silicon (Si) (Fd3̄m, cubic), cleavage through a sheet of Pb on Si sites in the (111) plane, 1.95 Pb per nm² or 1 per 4 primitive cells of the plane, neutral cell, cut between atomic planes 2.36 Å apart / r²SCAN+rVV10 on r²SCAN geometries (remark: not checked against measurements) / change in work of separation per Pb solute atom vs. the undoped crystal, without surface relaxation: -0.64 eV / peak cohesive stress in unrelaxed cleavage, approximated by the stress at r2SCAN's peak-stress opening: 21.3 GPa / relative change in maximum cleavage stress with respect to the pristine crystal, estimated at the separation where the r²SCAN traction peaks: -6.4 %